Computed values

## MgY5Sc4 [P4/mmm], (110) surface, 7.3 Å film
DFT (PBEsol) results
WF: 3.1 eV

## La4Y3ScO12 [P-1]
MACE-MPA-0 (machine-learned potential) results
E_form: -3.6 eV/atom

## SiSb2Te4 [R-3m], nanosheet, 1L
r2SCAN+rVV10 results
mean distance to the closest neighbouring atom: 2.952 Å
out-of-plane distance between the outermost atoms: 10.77 Å
a-axis lattice constant: 4.208 Å

## MoOCl3 [C2]
r2SCAN+rVV10 results
largest local magnetic moment (spin contribution): 0.466 μB